CsSiBS4 (space group I-4) by r2SCAN -> R(58.4 nm) from TDDFT 10.0 %, R(30.4 nm) from TDDFT 0.27 %, 1/α at 58.4 nm (TDDFT) 14.5 nm, 1/α at 30.4 nm (TDDFT) 185.3 nm, attenuation length at λ = 30.4 nm normalized to its value at λ = 58.4 nm 12.8
Li2BaSiS4 (space group I-42m) by r2SCAN -> R(58.4 nm) from TDDFT 10.2 %, R(30.4 nm) from TDDFT 0.30 %, 1/α at 58.4 nm (TDDFT) 12.3 nm, 1/α at 30.4 nm (TDDFT) 160.1 nm
RaBeSiS4 (space group I222) by r2SCAN -> R(58.4 nm) from TDDFT 13.4 %, R(30.4 nm) from TDDFT 0.24 %, 1/α at 58.4 nm (TDDFT) 12.0 nm, 1/α at 30.4 nm (TDDFT) 204.0 nm, attenuation length at λ = 30.4 nm normalized to its value at λ = 58.4 nm 17.0
AlSi2As (space group R3m) by r2SCAN -> R(58.4 nm) from TDDFT 4.5 %, R(30.4 nm) from TDDFT 0.13 %, 1/α at 58.4 nm (TDDFT) 76.5 nm, 1/α at 30.4 nm (TDDFT) 164.8 nm
Fe7Ge3S13 (space group Cc) by r2SCAN -> R(58.4 nm) from TDDFT 7.3 %, R(30.4 nm) from TDDFT 0.18 %, 1/α at 58.4 nm (TDDFT) 18.0 nm, 1/α at 30.4 nm (TDDFT) 73.5 nm
Re7Ir (space group P63/mmc) by r2SCAN -> R(58.4 nm) from TDDFT 49.4 %, R(30.4 nm) from TDDFT 0.39 %, 1/α at 58.4 nm (TDDFT) 3.8 nm, 1/α at 30.4 nm (TDDFT) 31.8 nm
K13Sr6O6 (space group P4/mmm) by r2SCAN -> R(58.4 nm) from TDDFT 0.90 %, R(30.4 nm) from TDDFT 0.32 %, 1/α at 58.4 nm (TDDFT) 28.6 nm, 1/α at 30.4 nm (TDDFT) 55.3 nm
LiAlSiS4 (space group Pc) by r2SCAN -> R(58.4 nm) from TDDFT 9.5 %, R(30.4 nm) from TDDFT 0.21 %, 1/α at 58.4 nm (TDDFT) 21.9 nm, 1/α at 30.4 nm (TDDFT) 380.8 nm
WRuP (space group Pnma) by r2SCAN -> R(58.4 nm) from TDDFT 43.0 %, R(30.4 nm) from TDDFT 0.46 %, 1/α at 58.4 nm (TDDFT) 5.6 nm, 1/α at 30.4 nm (TDDFT) 19.1 nm
silicon monophosphide (space group I4/m) by r2SCAN -> R(58.4 nm) from TDDFT 7.4 %, R(30.4 nm) from TDDFT 0.19 %, 1/α at 58.4 nm (TDDFT) 47.1 nm, 1/α at 30.4 nm (TDDFT) 287.6 nm
LaBS3 (space group Pna21) by r2SCAN -> R(58.4 nm) from TDDFT 8.1 %, R(30.4 nm) from TDDFT 0.62 %, 1/α at 58.4 nm (TDDFT) 11.5 nm, 1/α at 30.4 nm (TDDFT) 79.6 nm
Tc4Os4CN (space group P-6m2) by r2SCAN -> R(58.4 nm) from TDDFT 37.5 %, R(30.4 nm) from TDDFT 0.75 %, 1/α at 58.4 nm (TDDFT) 4.0 nm, 1/α at 30.4 nm (TDDFT) 20.2 nm
WRe8C (space group P-6m2) by r2SCAN -> R(58.4 nm) from TDDFT 48.4 %, R(30.4 nm) from TDDFT 0.32 %, 1/α at 58.4 nm (TDDFT) 4.2 nm, 1/α at 30.4 nm (TDDFT) 30.6 nm
MoRe3B4 (space group P-6m2) by r2SCAN -> R(58.4 nm) from TDDFT 48.3 %, R(30.4 nm) from TDDFT 0.48 %, 1/α at 58.4 nm (TDDFT) 5.0 nm, 1/α at 30.4 nm (TDDFT) 26.2 nm
LiSi3B6 (space group Cmce) by r2SCAN -> R(58.4 nm) from TDDFT 12.9 %, R(30.4 nm) from TDDFT 0.43 %, 1/α at 58.4 nm (TDDFT) 18.4 nm, 1/α at 30.4 nm (TDDFT) 116.8 nm
Os2IrB6 (space group Pmmn) by r2SCAN -> R(58.4 nm) from TDDFT 35.5 %, R(30.4 nm) from TDDFT 1.63 %, 1/α at 58.4 nm (TDDFT) 5.3 nm, 1/α at 30.4 nm (TDDFT) 22.7 nm
RhIr2 (space group Pnma) by r2SCAN -> R(58.4 nm) from TDDFT 31.9 %, R(30.4 nm) from TDDFT 2.81 %, 1/α at 58.4 nm (TDDFT) 3.4 nm, 1/α at 30.4 nm (TDDFT) 13.0 nm
W2RuB6 (space group Cmcm) by r2SCAN -> R(58.4 nm) from TDDFT 45.0 %, R(30.4 nm) from TDDFT 0.77 %, 1/α at 58.4 nm (TDDFT) 5.9 nm, 1/α at 30.4 nm (TDDFT) 22.7 nm
Al5(SH)S7 (space group P1) by r2SCAN -> R(58.4 nm) from TDDFT 7.1 %, R(30.4 nm) from TDDFT 0.18 %, 1/α at 58.4 nm (TDDFT) 24.6 nm, 1/α at 30.4 nm (TDDFT) 430.4 nm
K3SrTe (space group P4/nmm) by r2SCAN -> R(58.4 nm) from TDDFT 0.50 %, R(30.4 nm) from TDDFT 0.17 %, 1/α at 58.4 nm (TDDFT) 38.5 nm, 1/α at 30.4 nm (TDDFT) 81.2 nm
Tc2Ru3C (space group P-6m2) by r2SCAN -> R(58.4 nm) from TDDFT 33.0 %, R(30.4 nm) from TDDFT 0.65 %, 1/α at 58.4 nm (TDDFT) 4.1 nm, 1/α at 30.4 nm (TDDFT) 18.8 nm
W2ReB6 (space group Cmcm) by r2SCAN -> R(58.4 nm) from TDDFT 49.2 %, R(30.4 nm) from TDDFT 0.63 %, 1/α at 58.4 nm (TDDFT) 5.8 nm, 1/α at 30.4 nm (TDDFT) 26.0 nm
Ba2GaAl3S8 (space group Pm) by r2SCAN -> R(58.4 nm) from TDDFT 8 %, R(30.4 nm) from TDDFT 0.28 %, 1/α at 58.4 nm (TDDFT) 13.6 nm, 1/α at 30.4 nm (TDDFT) 144.0 nm
VS2 (space group I-42d) by LDA -> R(58.4 nm) from TDDFT 9.6 %, R(30.4 nm) from TDDFT 0.06 %, 1/α at 58.4 nm (TDDFT) 15.6 nm, 1/α at 30.4 nm (TDDFT) 110.2 nm